First-principles data

I transfer to the surface (SiH₂I₂* → SiH₂I* + I*) on the Si-terminated NiSi₂(111) slab with a preadsorbed Ni layer of 15.6 atoms nm⁻², 1.15 nm² of surface per periodic cell by rev-vdW-DF2 (remark: not checked against measurements; an adsorbed state may be short-lived; it may split as it lands) => reaction energy (each species adsorbed separately) -0.73 eV
CH₃CCHCCH* dissociation to CH₃CCHC* + CH* on Ni₂Al₃(101̄1)-Al by rev-vdW-DF2 (remark: this method missed its lab check) => activation barrier from the adsorbed reactant 1.43 eV
amorphous In-Ga-Zn-O (In:Ga:Zn = 5:1:6), Zn atom (bonded to 4 O; to 5 O without the defect; 3.87 Å from the defect) at an O vacancy holding one H (charge +1; as H on metal; the missing O was bonded to 2 In and 2 Zn; nearest metals Zn at 2.0 Å, In at 2.1 Å, In at 2.1 Å, Ga at 3.7 Å and Ga at 3.7 Å) by DFT (r2SCAN) (remark: not checked against measurements; a learned potential made the glass; includes a lasting rearrangement of the glass; without the cell's charged background, about 0.2 eV higher per unit of positive charge; with the core hole its sign may differ) => initial-state Zn 1s binding-energy shift (relative to its element's mean in the defect-free film) 0.09 eV, initial-state Zn 1s binding-energy shift (relative to the same atom without the defect) 0.06 eV
otherwise clean Si0.5Ge0.5(001)-2×1, strained to the lattice of Si (−2.0%), reaction BH* → B* + H* (decomposition of an adsorbed fragment; the group's H moves to a surface Si atom that is two bonds from its site) bridging the two atoms of one dimer (Si and Si), 2.36 nm² cell by transition-state theory on RPBE//r²SCAN+rVV10 (remark: r2SCAN+rVV10 missed its lab check on barriers; may be too high, as neighbouring dimers tilt alike at a saddle; one random arrangement of the alloy) => log10 of the rate constant of crossing the barrier in s⁻¹ (400 °C) 2.5, log10 of the rate constant of crossing the barrier in s⁻¹ (600 °C) 5.0, log10 of the rate constant of crossing the barrier in s⁻¹ (800 °C) 6.5, log10 of the rate constant of crossing the barrier in s⁻¹ (1000 °C) 7.6
wurtzite ZnO (P63mc), Ni on Zn's site, net spin 3 μB at charge +1 and 2 μB at charge 0 by hybrid DFT (HSE06) => mass-weighted displacement ΔQ between the charge states (+1/0) 1.55 amu^½ Å, largest displacement of an atom between the charge states (+1/0) 0.18 Å
amorphous SiO₂ capacitor with Mo(110) electrodes and 1.8 excess O atoms per nm², added B atom (bonded to 2 O at 1.39 to 1.40 Å and 3 Mo at 2.27 to 2.67 Å; 1.7 Å into the amorphous SiO2 from the electrode's outer plane) at interstitial B (1.7 Å into the amorphous SiO2 from the electrode's outer plane) in a stack by LAK ΔSCF on r²SCAN geometries (remark: atoms' shifts narrowly missed their lab check; one small model of the interface; the stack has a lower, rebuilt form; includes a wider rearrangement of the stack; the oxide's binding energies are probably too high) => core-level B 1s binding energy (from the Fermi level, calibrated to one measured line) 190.65 eV
RuOF₄(ads) → RuOF₃(ads) + F(ads) on Ru(0001) at an O precoverage of 9.8 nm⁻², 1.02 nm² of surface per periodic cell by harmonic transition-state theory on optB88-vdW//rev-vdW-DF2 (remark: the same calculation in rev-vdW-DF2 missed its lab check on clean surfaces' barriers; the barrier may be too high, as the path starts above the reactants' lowest state; the layer rearranges into a higher form than its reference, and a lower one may exist; the path may rise further; only an estimate, as no saddle converged; may be too fast, as any rise to the separated fragments isn't counted) => log10 of the reaction probability per collision from the gas (300 °C, if the layer doesn't block it) 0.0
amorphous In-Zn-O with In:Zn = 1:1, O atom (bonded to 4 Zn; 3.01 Å from the defect) at interstitial H (charge -1; as H on metal; nearest metals Zn at 1.7 Å, Zn at 1.8 Å, Zn at 2.8 Å, Zn at 3.1 Å and In at 3.5 Å) by LAK on r²SCAN geometries (remark: such values missed their lab check; a learned potential made the glass; usually not the lowest form at this charge) => quadrupole coupling C_Q of ¹⁷O 2.35 MHz
reaction Al(CH3)(Cp)* → Al(CH3)* + (Cp)* on Al-terminated D023-ZrAl3(110) by harmonic transition-state theory on optB88-vdW//rev-vdW-DF2 (remark: the same calculation in rev-vdW-DF2 missed its lab check on barriers; no saddle, as the path falls straight to the products) => log10 of the backward rate constant in s⁻¹ (300 °C, per site at unit coverages) 10.2
amorphous In-Ga-Zn-O (In:Ga:Zn = 1:4:1), O atom (neighbours Ga at 1.91 Å (which has 4 O), Ga at 1.94 Å (5 O), Ga at 2.04 Å (5 O), In at 2.51 Å (6 O); 2.64 Å from the defect) at an O vacancy holding one H (charge +1; as H on metal; the missing O was bonded to 2 Ga; nearest metals Ga at 1.8 Å, Ga at 2.4 Å, Zn at 2.7 Å, Ga at 2.9 Å and Zn at 3.0 Å) by LAK ΔSCF on r²SCAN geometries (remark: not checked against measurements; a learned potential made the glass; without the cell's charged background, about 0.2 eV higher per unit of positive charge) => core-level O 1s binding-energy shift (relative to its element's mean in the defect-free film) 0.82 eV
amorphous Al₂O₃ on an amorphous InGa₃Zn₂O₈ substrate, added W atom (bonded to 5 O at 1.75 to 1.96 Å; 2.2 Å into the amorphous InGa3Zn2O8 from the interface) at W on Ga's site with added H (charge +4; 2.5 Å into the amorphous InGa3Zn2O8 from the interface) in a stack by PBEsol ΔSCF on HSE06 geometries (remark: atoms' shifts narrowly missed their lab check; one small model of the interface; includes a wider rearrangement of the stack; an unsure alignment; a lower structure may be missing; a final state kept from drawing electrons into an empty level) => core-level W 4f7/2 binding energy (from the valence band maximum of amorphous InGa3Zn2O8, calibrated to one measured line) 33.78 eV
monoclinic HfO2 (P21/c), Lu on Hf's site next to Lu on Hf's site, net spin 1 μB at charge +1 and 0 μB at charge 0 by r²SCAN + one-dimensional multiphonon theory with HSE06 coupling (remark: one charge would lose its carrier to a band; the host also self-traps holes; from an extrapolated curve; such values missed their lab check badly, and real capture can be far faster) => direct multiphonon capture cross-section at 300 K (hole capture at charge 0) 2e-17 cm²
anatase (titanium dioxide), Co(Ti), net magnetization 3 μB (q = 0), 4 μB (q = -1), metastable geometry for q = 0 by hybrid DFT (HSE06) (remark: the same atoms are lower as another defect; the host itself traps this carrier about as well) => transition level above valence band (0/-1) 0.90 eV, transition level below conduction band (0/-1) 2.77 eV
NH₂O⁻ attack in aqueous solution that breaks the Si–Si bond of SiH(OH)-Si on a (100)-type edge of a ten-atom silicon cage passivated with hydrogen, 3 extra explicit H2O, [etchant] = 1 M, associative pathway by r²SCAN-D4/SMD//B3LYP-D4 (remark: this method missed its lab check) => Gibbs energy of the product complex relative to the separated reactants (25 °C) -77.3 kJ/mol
(101) surface of α-cristobalite SiO₂ with 4.9 Q³ silanols/nm², band of the rock of CH3 bonded to N (mixed with the antisymmetric N-C stretch of CH3 bonded to N; the 4th highest in wavenumber of 4 such; one mode per cell) at the reacting site after the step O-SiMe3* + SiH(NMe2)3 → O-SiH(NMe2)2* + SiMe3(NMe2) (earlier: SiMe3(NMe2) binds at O-H and loses NMe2 as HNMe2), cell covering 1.6 square nanometres by rev-vdW-DF2 (remark: not checked against measurements; the product may have lower forms) => infrared intensity (per cell, field normal to the surface) 6.4 km/mol
bimolecular gas-phase abstraction step NH₂ + Ga(CH₃)₃ → NH₃ + Ga(CH₂)(CH₃)₂ by transition-state theory with Eckart tunneling on ωB97M-V//ωB97X-D3(BJ) => log10 of the reaction probability per collision (100 °C, high-pressure limit) -6.6, log10 of the reaction probability per collision (200 °C, high-pressure limit) -6.1, log10 of the reaction probability per collision (300 °C, high-pressure limit) -5.8, log10 of the reaction probability per collision (400 °C, high-pressure limit) -5.5
reaction Rh(MeCp)* + O* → Rh(cyclo[C(CH2)CHCHCHCH])* + OH* on Rh(111) by harmonic transition-state theory on RPBE//rev-vdW-DF2 (remark: an adsorbate's ring lies on the surface, and has nearly left its metal; the barrier may be too low, as DFT didn't follow the whole path) => log10 of the backward rate constant in s⁻¹ (300 °C, per site at unit coverages) 11.5
reaction Ir(hfac)(CO)2* → Ir(CF3C(O)CC(CF3)O)(CO)2* + H* on Ir(111) precovered with 1.2 hfac per nm², 1.61 nm² cell, hfac: hexafluoroacetylacetonate by harmonic transition-state theory on r²SCAN+rVV10//rev-vdW-DF2 (remark: the same calculation in rev-vdW-DF2 missed its lab check on clean surfaces' barriers; may be too fast, as any rise to the separated fragments isn't counted) => log10 of the forward rate constant in s⁻¹ (200 °C) 6.9, log10 of the forward rate constant in s⁻¹ (300 °C) 7.9, log10 of the forward rate constant in s⁻¹ (400 °C) 8.6, log10 of the reaction probability per collision from the gas (300 °C, if the layer doesn't block it) 0.0
MgZnO₂:Nb (space group Pmc2₁) with Nb substituting 12.5% of Zn, [Nb_Zn] = 2.6×10²¹ cm⁻³, ordered alloy, periodic neutral dopants, undoped r2SCAN lattice, site symmetry m, no SOC by DFT (r2SCAN) (remark: not checked against measurements; the host is distorted throughout the cell; another form is close in energy, and other methods may prefer it) => calculated gap between the doped cell's filled and empty bands (at the sampled k-points) 0.734 eV
Y interstitial in a-W₅₀Si₂₀N₃₀, initial guess: largest voids, structure relaxed, mean across sites by DFT (r2SCAN) (remark: this method missed its lab check; a learned potential made the glass; other atoms move most in some hops; a lower path may be missing; single hops understate the barrier to diffusion) => barrier of the easiest single hop 2.29 eV
In on Si's site near the interface of amorphous SiO2 on amorphous InGaZnO4, 1.4 Å into the amorphous SiO2 from interface 1, at a site bonded to 4 O by HISS (remark: one site in one model; shallow levels aren't counted) => stable charge with the Fermi level at the VBM of amorphous InGaZnO4 1 e, stable charge with the Fermi level at the CBM of amorphous InGaZnO4 -1 e
gas-phase dissociative ionization e⁻ + RuH(iPr-amd)(CO)2 → RuH(CO)2⁺ + iPr-amd + 2 e⁻, iPr-amd: N,N'-diisopropylacetamidinato by r²SCAN-D4//ωB97X-D3(BJ) (remark: not checked against measurements) => thermochemical threshold energy at 0 K 11.69 eV
Ge at the coincidence interface of Rh(111) with N-terminated TiN(111), substituting on the most open Rh site, one solute atom per 1.00 nm², matched at 16:13 surface cells, rotated by 13.9°, TiN strained by -0.4% and -0.4% by DFT (r2SCAN) (remark: not checked against measurements; an idealized interface, with no sites tried inside the TiN) => segregation energy from a substitutional site in bulk Rh (negative if bound) -0.12 eV
amorphous In-Ga oxide (In:Ga = 2:1), O atom (bonded to 3 In and 1 Ga; to 2 In and 1 Ga without the defect; 2.87 Å from the defect) at an O vacancy holding one H (charge -1; as H on metal; the missing O was bonded to 2 In and 1 Ga; nearest metals In at 1.6 Å, Ga at 1.8 Å, In at 2.2 Å, In at 3.5 Å and In at 3.5 Å) by DFT (r2SCAN) (remark: not checked against measurements; a learned potential made the glass; it may ionize in a larger cell; metals trap two of the electrons, and in HSE06 such forms are almost never as stable as charge +1; without the cell's charged background, about 0.2 eV higher per unit of positive charge; with the core hole its sign may differ) => initial-state O 1s binding-energy shift (relative to its element's mean in the defect-free film) 0.16 eV, initial-state O 1s binding-energy shift (relative to the same atom without the defect) 0.31 eV